{"formula": "scandium manganese sulfide (Sc₂MnS₄)", "sg": "C2/m", "case": "Cu incorporated on the Mn sublattice (Cu_Mn), 1 of 4 replaced", "xc": "r2SCAN", "total spin moment m_s of the cell [μB]": 4.037, "largest local spin magnetic moment μ_spin [μB]": 4.350}
{"formula": "magnesium cadmium sulfide (MgCdS₂)", "sg": "P4̄m2", "xc": "r2SCAN+D4", "mean atomic volume [Å3/atom]": 23.7}
{"formula": "intermetallic Ta₂Nb₃Ru", "sg": "Cmmm", "case": "(010) surface plane, film thickness 13.6 Å", "xc": "r2SCAN", "surface energy per unit area [J m-2]": 2.49}
{"formula": "rubidium", "sg": "I4/mmm", "case": "(001) surface plane, film thickness 21.3 Å", "xc": "r2SCAN+SOC", "density of electronic states g(E) within roughly 0.2 eV on either side of the Fermi level [states/eV per atom]": 0.928}
{"formula": "Ag₆Cd₂HgSn₃S₆Se₆", "sg": "P1", "xc": "HSE06", "calculated density [g/cm3]": 5.457, "avg. NN distance r_NN [Å]": 2.491, "length of lattice vector a [Å]": 7.459, "lattice parameter b [Å]": 8.292, "c-axis lattice parameter [Å]": 11.11, "mean interatomic distance between mercury and its 4 nearest neighbouring atoms [Å]": 2.656}
{"formula": "intermetallic LaSc₂Rh₉", "sg": "C2/m", "case": "(100) surface plane, film thickness 12.6 Å", "xc": "WC", "remark": "doubtful: it includes the strain energy of another functional's geometry", "surface energy per unit area [J m-2]": 2.13}
{"formula": "Ga₂AlNP₂", "sg": "Cm", "xc": "r2SCAN", "theoretical largest gap near E_F [eV]": 0.291, "theoretical energy separation between the highest filled and lowest empty states [eV]": 0.291}
{"formula": "lanthanum palladium silicide (La₂PdSi₃)", "sg": "P6/mmm", "case": "Pb incorporated on the Si sublattice (Pb_Si), 1 of 12 replaced", "xc": "HSE06", "energy of substitution [eV]": 1.38}
{"formula": "Y₂Ir₄Ge₃Si", "sg": "P4̄m2", "case": "neutral Ir vacancy (V_Ir) (site 1 of 3), relative to the pure elements, supercell of 30 atoms", "xc": "PBEsol", "formation energy [eV]": 1.47}
{"formula": "potassium barium bismuth oxide (KBa₂BiO)", "sg": "P4/mmm", "case": "neutral Bi vacancy (V_Bi), relative to the pure elements, supercell of 40 atoms", "xc": "PET-OMat-S (machine-learned potential)", "formation energy [eV]": 2.87}
{"formula": "BaScP2O8", "sg": "P-3m1", "case": "neutral Li interstitial, 36-atom cell, from the pure elements", "xc": "MACE-MPA-0 (machine-learned potential)", "formation energy [eV]": -4.76}
{"formula": "intermetallic TiTa₂W₄", "sg": "C2/m", "xc": "r2SCAN", "density of electronic states g(E) within roughly 0.2 eV on either side of the Fermi level [states/eV per atom]": 0.763}
{"formula": "strontium phosphide", "sg": "P3̄m1", "experimental value": "Sr3P2 (phase not stated): density 2.68 g/cm³", "xc": "PBEsol", "length of lattice vector a [Å]": 5.091, "c-axis lattice parameter [Å]": 6.586, "calculated density [g/cm3]": 3.649, "avg. NN distance r_NN [Å]": 3.060, "mean interatomic distance between phosphorus and its 8 nearest neighbouring atoms [Å]": 3.176}
{"formula": "strontium iron tin oxide (Sr₃Fe₂SnO₉)", "sg": "P3̄m1", "xc": "r2SCAN", "second-order elastic constant C13 [GPa]": 100.2, "second-order elastic constant C33 [GPa]": 302.2, "second-order elastic constant C44 [GPa]": 93.61, "largest local spin magnetic moment μ_spin [μB]": 3.366, "VRH Poisson's ratio": 0.259, "polycrystalline longitudinal elastic wave velocity v_l [km/s]": 7.105}
{"formula": "Ni2Se3", "sg": "R-3c", "case": "(10-11) surface, 10.0 Å film", "xc": "r2SCAN+rVV10", "surface energy per unit area [J m-2]": 0.83}
{"formula": "wurtz-stannite copper zinc silicon sulfide", "case": "Ge incorporated on the Si sublattice (Ge_Si), 1 of 4 replaced", "xc": "WC", "remark": "doubtful: it includes the strain energy of another functional's geometry", "energy of substitution [eV]": 1.00}
{"formula": "intermetallic LaRhNiGa₂", "sg": "P4/nmm", "case": "(100) surface plane, film thickness 6.4 Å", "xc": "PBEsol", "remark": "doubtful", "density of electronic states g(E) within roughly 0.2 eV on either side of the Fermi level [states/eV per atom]": 0.739}
{"formula": "lithium peroxide", "sg": "Pnma", "case": "(001) surface plane, film thickness 15.4 Å", "xc": "HSE06", "surface energy per unit area [J m-2]": 0.91}
{"formula": "LaNiO3", "sg": "C2/c", "case": "(010) surface, 8.2 Å film", "xc": "HISS", "net spin moment [μ_B/atom]": 0.20}
{"formula": "intermetallic SrAgIn", "sg": "P6̄2m", "case": "(101̄0) surface plane, film thickness 20.2 Å", "xc": "r2SCAN+SOC", "vacuum work function [eV]": 2.58}
{"formula": "UPb₂TeO₈", "sg": "P2₁/c", "case": "neutral O vacancy (V_O) (site 1 of 4), 24-site supercell", "xc": "HSE06", "theoretical largest gap near E_F [eV]": 2.599, "theoretical energy separation between the highest filled and lowest empty states [eV]": 2.599}
{"formula": "Zr₂Nb₂Fe₄As₃P", "sg": "Pm", "xc": "HSE06", "remark": "doubtful: it includes the strain energy of another functional's geometry", "energy relative to the composition-weighted average of ZrNbFe₂P₂ and ZrNbFe₂As₂ in their Pmn21 forms [meV per atom]": 6.282}
{"formula": "CaMgIn", "sg": "Pnma", "xc": "r2SCAN+SOC", "density of electronic states g(E) within roughly 0.4 eV on either side of the Fermi level [states/eV per atom]": 0.565}
{"formula": "intermetallic Zr₂PdAu₃", "sg": "P4mm", "case": "Cd incorporated on the Pd sublattice (Cd_Pd), 1 of 4 replaced", "xc": "AM05", "remark": "doubtful: it includes the strain energy of another functional's geometry", "energy of substitution [eV]": 1.57}